Simulation summary

## [HfCl(H2O)7]³⁺(aq), snub disphenoid, spin singlet
B3LYP-D4/C-PCM with no outer waters results
distance from the most positive H to its bonded O atom: 0.972 Å
zero-point energy: 467.3 kJ/mol
number of atoms directly bonded to the hafnium atom: 8

## [Au(C2O4)(H2O)]⁻(aq), linear, singlet, ligand bound by 1 carboxyl O; ligand, in any protonation state: oxalate
B3LYP-D4/C-PCM with no outer waters results
distance from the most positive H to its bonded O atom: 0.974 Å
zero-point energy: 131.5 kJ/mol
number of atoms directly bonded to the gold atom: 2

## aqueous [Bi(C2H5NO2)(OH)(H2O)3]²⁺, distorted pentagonal pyramidal, singlet, ligand bound by 2 carboxyl O, protonated at amine N; ligand, in any protonation state: glycinate
B3LYP-D4/C-PCM with no outer waters results
distance from the most positive H to its bonded O atom: 0.973 Å
zero-point energy: 440.4 kJ/mol
number of atoms directly bonded to the bismuth atom: 6

## [RuF3(H2O)3]⁻(aq), singlet state, octahedral geometry
B3LYP-D4/C-PCM with no outer waters results
distance from the most positive H to its bonded O atom: 0.971 Å
zero-point energy: 207.6 kJ/mol
number of atoms directly bonded to the ruthenium atom: 6